Computed values

an adatom of Si on free-standing monolayer 1T-PtSe2; r2SCAN+rVV10 (remark: depends on the cell's size; the same atoms are lower as another defect; not checked against measurements); formation energy when neutral (from diamond-structure Si): 1.23 eV
a 4-atom Mn cluster on α-cristobalite SiO2(101) with 4.9 F per nm², lowest form found, unreacted with the surface; GGA-PBEsol (remark: the same calculation in r2SCAN+rVV10 missed its lab check; rests on an intact structure that is metastable against reacting with the surface; the flat form isn't level); energy gain per atom on clustering of isolated adatoms (positive if clustering is favorable): 1.44 eV; detachment energy of one atom to an isolated adatom: 1.87 eV; binding energy per atom relative to free atoms (positive = bound): 1.49 eV; E_2 + E_2 − E_N (adsorbed clusters, N the total number of atoms): 2.31 eV
polar o-phase (Pca21) HfO₂ (001) film with 6 layers of metal ions and vacuum on both sides, P along c, 1×2 supercell, 2 × (OH⁻ on the P+ face, H⁺ on the P− face), 1 Y_Hf and 1 H_i per 52 Å² cell, dopants in the surface cation layer of the P+ face; r2SCAN+rVV10 (remark: this method missed its lab check; includes a rearrangement of a face with the dopants in the middle); energy change on moving Y from the middle of the film to this layer (negative if favorable): -1.162 eV per Y
near-interface Si dangling bond with three O back-bonds at SiO₂/Si(110), 4.3 Å into the amorphous SiO2 from interface 2, total charge 0, reaction: Si-H + H2O → Si-OH + H2; RPBE + transition-state theory with a kT/h prefactor (remark: one path at one site in one model; may include a change elsewhere in the stack; not checked against measurements); log10(k_reverse [s⁻¹]) at 125 °C, incl. ZPE: -12.7; log10(k_reverse [s⁻¹]) at 400 °C, incl. ZPE: -2.0
gaseous Pt(CO)3(PMe3), name: tricarbonyl(trimethylphosphine)platinum; binary-encounter-Bethe (BEB) theory on G0W0 levels//ωB97X-D3(BJ) (remark: not checked against measurements); ionization rate constant K_iz for Maxwellian electrons at T_e = 2 eV: 1.2e-15 m³/s; ionization rate constant K_iz for Maxwellian electrons at T_e = 3 eV: 7.6e-15 m³/s; ionization rate constant K_iz for Maxwellian electrons at T_e = 5 eV: 4.2e-14 m³/s; ionization rate constant K_iz for Maxwellian electrons at T_e = 10 eV: 2.1e-13 m³/s
scandium-doped Hf₀.₂₅Zr₀.₇₅O₂ in the polar Pca2_1 phase, Sc on 12.5% of cation sites with compensating V_O on 3.12% of O sites, fully relaxed Zr₂₁Hf₇Sc₄O₆₂ supercell, one special quasi-random structure; r2SCAN+rVV10; mean Born effective charge on Sc atoms: 3.95 e; mean Born effective charge on Zr atoms: 5.31 e; mean Born effective charge on Hf atoms: 5.19 e; mean Born effective charge on O atoms: -2.64 e
diamond(111), with one H on each top C atom, after adsorbing 9.1 O per nm², reaction 1/2 O2(g) → O(surface), 0.88 nm² slab cell; RPBE//r2SCAN+rVV10 (remark: r2SCAN+rVV10 missed its lab check on metals); mean differential reaction energy over the range from zero to this coverage: -1.35 eV; interval-averaged reaction energy (coverage from 2.3/nm² to the current coverage): -1.38 eV
threefold-coordinated Si atom with one dangling bond and three O neighbours, near the interface between SiO₂ and Si₀.₇₅Ge₀.₂₅(110) strained to the Si lattice, 4.3 Å into the amorphous SiO2 from interface 2, total charge 0, reaction: Si-F + H2O → Si-OH + HF; r2SCAN+rVV10 + transition-state theory with a kT/h prefactor (remark: one path at one site in one model; not checked against measurements); log10(k_f/s⁻¹) with zero-point energy correction at 125 °C: -1.9; log10(k_f/s⁻¹) with zero-point energy correction at 400 °C: 4.4; log10(k_reverse [s⁻¹]) at 125 °C, incl. ZPE: 4.5; log10(k_reverse [s⁻¹]) at 400 °C, incl. ZPE: 8.2